1. rhombohedral BaRhIrCu (R3m): r²SCAN relative change in magnetic moment per unit volumetric strain, (dM/M)/(dV/V) 1.73, bulk modulus (K) 80.7 GPa
2. EuMnOSe (Cmc21): r²SCAN conduction-band effective mass 1.20 mₑ
3. rhombohedral Ag2PtF6 (R-3): r2SCAN+rVV10 number of electrons in occupied 4d states per Ag atom 9.9, normalized first moment of the occupied Ag 4d projected density of states about the VBM -0.57 eV, number of electrons in occupied 5d states per Pt atom 7.4, normalized first moment of the occupied Pt 5d projected density of states about the VBM -3.81 eV, number of electrons in occupied 2p states per F atom 5.6, normalized first moment of the occupied F 2p projected density of states about the VBM -4.20 eV
4. cubic MnNiRuSi (F-43m): r²SCAN relative change in magnetic moment per unit volumetric strain, (dM/M)/(dV/V) 0.38, bulk modulus (K) 218 GPa
5. orthorhombic Ba3H5Cl (Cmcm): r2SCAN shifted to the HSE06 gap energy at which direct absorption first reaches 1 per micrometre 3.81 eV, computed offset of the absorption onset above the band gap 0.43 eV, energy at which direct absorption first reaches 10 per micrometre 4.17 eV, α at 589 nm (direct transitions only) 0.00 per μm, η_max of an ideal 0.5 μm thick solar cell (direct transitions only) 0.4 %
6. orthorhombic MgRhCuZn (Pmmm): r²SCAN enthalpy of formation -0.35 eV atom⁻¹
7. trigonal Rb2Gd2TeS3 (P3m1): r2SCAN+rVV10 maximum integrated spin magnetization within an atomic sphere 6.98 μ_B
8. tetragonal RuIr3Ga4 (I4/mmm): r²SCAN enthalpy of formation -0.47 eV atom⁻¹
9. orthorhombic Ti3Ga2Al (Cmmm): r²SCAN (remark: metallic, and in good metals electrons carry most of the heat) bulk-to-shear modulus ratio 1.56, speed of sound (longitudinal) 6.51 km/s, speed of sound (transverse waves) 3.82 km/s, average sound speed v_avg 4.24 km/s, θ_Debye 505 K, minimum lattice thermal conductivity κ_min 1.3 W/(m·K)
10. monoclinic Li2In2TeS3 (C2): r2SCAN+rVV10 enthalpy of formation -1.01 eV atom⁻¹
11. orthorhombic CaZn5Al2 (Immm): r²SCAN magnitude of C_Q(Al) 3.94 MHz, highest NQR transition frequency for Al 1.10 MHz
12. monoclinic Pd5P2 (C2/c): r²SCAN computed E_gap 0.00 eV; vs experiment: Pd5P2 (phase not stated): band gap 0 eV (a metal, no gap)
13. monoclinic NaFe(SeO4)2 (C2/m): HSE06 magnitude of the largest Fe magnetic moment within atomic spheres 4.07 μ_B
14. orthorhombic Ca3Cr2O7 (Cmc2_1): r2SCAN+U bandgap pressure coefficient α_P -4.5 meV/GPa, computed band gap volume deformation potential 0.74 eV, computed dE_g^dir/d ln V 0.69 eV, relative change in magnetic moment per unit volumetric strain, (dM/M)/(dV/V) 0.47, bulk modulus (K) 165 GPa
15. monoclinic WP5O15 (P2_1/m): r2SCAN+U+rVV10 number of electrons in occupied 5d states per W atom 3.2, normalized first moment of the occupied W 5d projected density of states about the VBM -6.03 eV, number of electrons in occupied 3p states per P atom 1.1, normalized first moment of the occupied P 3p projected density of states about the VBM -6.84 eV, number of electrons in occupied 2p states per O atom 4.8, normalized first moment of the occupied O 2p projected density of states about the VBM -4.60 eV
16. Ti3Cu2In2 (Cmmm): r²SCAN Ti 3d projected DOS at the Fermi level (states/eV per Ti atom) 0.74, Cu 3d projected DOS at the Fermi level (states/eV per Cu atom) 0.086, In 5s projected DOS at the Fermi level (states/eV per In atom) 0.016, In 5p projected DOS at the Fermi level (states/eV per In atom) 0.14
17. tetragonal Ba2GaO3F (P4/nmm): r²SCAN shear modulus μ 44.1 GPa, elastic modulus 115 GPa, Poisson's ratio ν 0.30, density 6.23 g/cc, bulk modulus (K) 93.4 GPa, universal anisotropy index A^U 0.93
18. cubic Tl2SeCl6 (Fm-3m): r2SCAN+rVV10 energy separation ΔE to the next valence band 0.31 eV
19. tetragonal NbV2Rh3 (P4/mmm): r²SCAN V–Rh nearest-neighbor distance 2.59 Å, first-neighbor distance r(Nb–Nb) 2.80 Å
20. orthorhombic Ni2RhGe (Fmmm): r²SCAN real part of the dielectric function at 633 nm -0.74, Im(ε) at 633 nm 32
21. triclinic C22H26CdN8O6 (P-1): r2SCAN+rVV10 shifted to the HSE06 gap n(0) 1.75, high-frequency dielectric constant 3.05, real part of the complex refractive index at 589 nm 1.78, long-wavelength birefringence 0.278, birefringence at a wavelength of 589 nm 0.315, constringence 27
22. monoclinic RhTh4Se2S (P2/m): r2SCAN+rVV10 Rh–Th nearest-neighbor distance 2.80 Å, Th–S nearest-neighbor distance 2.86 Å, Th–Se nearest-neighbor distance 3.01 Å
23. triclinic SrUO2(SeO3)2 (P-1): r²SCAN number of electrons in occupied 6d states per U atom 1.7, normalized first moment of the occupied U 6d projected density of states about the VBM -3.52 eV, number of electrons in occupied 5f states per U atom 2.6, normalized first moment of the occupied U 5f projected density of states about the VBM -1.95 eV, number of electrons in occupied 4p states per Se atom 2.1, normalized first moment of the occupied Se 4p projected density of states about the VBM -4.56 eV
24. orthorhombic Ta5Al2Sn (Fmmm): r²SCAN density of electronic states at ε_F 0.65 per eV per atom